Computed values

1. alpha-Sc, (0001) surface plane, 10.2 Å thick: DFT (PBE) density of states N(E) averaged over approximately EF ± 0.2 eV 2.648 states/eV per atom
2. Zr4Te3SSe4, 2D sheet: PET-MAD-S 1.6 (machine-learned potential) (remark: doubtful: the cell and its end members may not have kept one structure) mixing enthalpy ΔH_mix with respect to ZrSSe and ZrTeSe in the same 2D structure -1.174 meV per atom
3. monoclinic SiO2 in C2, nitrogen at the oxygen position (site 5 of 5), 4.17% N-doped: r2SCAN meta-GGA lattice parameter along the a axis 6.853 Å, unit-cell parameter b 7.609 Å, c-axis length 6.805 Å, average of the 2 shortest interatomic distances from the doping site 1.678 Å, relative change in volume per atom 0.780 %
4. rhombohedral Sn2SeTe in R-3m, indium at the tin position, on 1 of 14 sublattice sites: r2SCAN meta-GGA (remark: doubtful: it includes the strain energy of another functional's geometry) energy of substitution -0.08 eV
5. monoclinic B2NAs in C2/m, oxygen at the nitrogen position, (010) biaxial strain ε∥ = +3% (ordered-cell indexing), 12.5% O: LAK density of states N(E) averaged over approximately EF ± 0.4 eV 0.096 states/eV per atom
6. orthorhombic GaAlN2 in Pmc21, magnesium at the aluminum position, on 1 of 8 sublattice sites: SevenNet-0 (machine-learned potential) energy of substitution 2.23 eV
7. rhombohedral Ca2SeTe in R3m, (11-20) surface plane, 9.5 Å thick: DFT (PBEsol) surface energy per unit area 0.39 J m-2
8. ZrPI, Te substituting for I in a sheet, 25% Te: r2SCAN meta-GGA out-of-plane distance between the outermost atoms 3.310 Å, average of the 3 shortest interatomic distances from the doping site 2.987 Å, relative change in area per atom -2.590 %
9. D03 Fe3Ga in Fm-3m, (110) surface plane, 8.0 Å thick: PW91 net spin moment 1.63 Bohr magnetons per atom
10. cubic MnFePtGa in F-43m, (110) surface plane, 6.3 Å thick: DFT (PBEsol) calculated energy band gap 0.00 eV
11. α-TeO2 in P41212: HSE06@PBE calculated largest gap near EF 3.827 eV, calculated gap between the highest occupied and lowest unoccupied levels 3.827 eV [measured: optical gap 3.75 eV (α)]
12. hexagonal TaMoS2Se2 in P-6m2: rev-vdW-DF2 density of states N(E) averaged over approximately EF ± 0.4 eV 0.467 states/eV per atom
13. BiSbSe3 in R3m: PET-OMat-S+D3(BJ) (machine-learned potential) atomic volume 27.4 Å³ per atom
14. FePtNi2 in Pmmm, (110) surface, 4.2 Å film: r2SCAN meta-GGA (remark: doubtful: it includes the strain energy of another functional's geometry) surface energy per unit area 1.88 J m-2
15. trigonal Sr3ZrTiRuO9 in P3m1: r2SCAN meta-GGA density of states N(E) averaged over approximately EF ± 0.4 eV 0.165 states/eV per atom, spin polarisation near the Fermi level -99.29 %, GH 95.41 GPa, Young's modulus (Voigt–Reuss–Hill average) 243.5 GPa, maximum phonon frequency at Γ (simulation cell) 840.6 cm-1, maximum atom-resolved spin moment 1.122 μB
16. cubic Zn3CdTe4 in P-43m: r2SCAN meta-GGA formation energy per atom -0.56 eV atom⁻¹
17. Re3Ni, film with its surfaces parallel to the (0001) planes, approximately 9 Å thick, with Co on the outermost Ni sites: PW91 density of states N(E) averaged over approximately EF ± 0.2 eV 0.987 states/eV per atom, spin polarisation near the Fermi level -27.13 %, maximum atom-resolved spin moment 0.629 μB
18. tetragonal SnGeO4 in P-421m, (100) surface plane, 4.7 Å thick: DFT (PBE) average distance from each atom to its closest neighbor 1.811 Å, separation of the film's two opposite outermost atomic planes 4.258 Å, minimum atomic pair distance r_min 1.766 Å
19. monoclinic GaAlAsSb in Pm: r2SCAN meta-GGA GH 37.74 GPa, Young's modulus (Voigt–Reuss–Hill average) 94.02 GPa, maximum phonon frequency at Γ (simulation cell) 360.8 cm-1, Poisson's ratio (Hill) 0.246, Vickers hardness (empirical model) 5.699 GPa, longitudinal sound speed in the polycrystalline material 4.888 km s⁻¹
20. monoclinic Ru3Pt5 in C2/m, neutral missing ruthenium atom (next to 4 Pt and 8 Ru), supercell size: 24 atoms: DFT (PBEsol) average outward displacement of the defect's nearest neighbors -0.022 Å, largest host-atom relaxation distance 0.097 Å
21. trigonal SiH in P-3m1, 2D sheet, layer count 4: HSE06@PBE ionization potential 5.52 eV
22. pyrite-type SiP2 in Pa-3, neutral Si-on-P antisite, 24-atom cell, P-rich: DFT-LDA (remark: doubtful: it includes the strain energy of another functional's geometry) E_f 1.66 eV
23. SrSnP, (001) film, about 9 Å thick (on the ordered crystal's own axes), with In for the outermost Sn: HSEsol ionization potential 5.05 eV
24. MnP-type PdGe in Pnma: revPBE density of states N(E) averaged over approximately EF ± 0.4 eV 0.295 states/eV per atom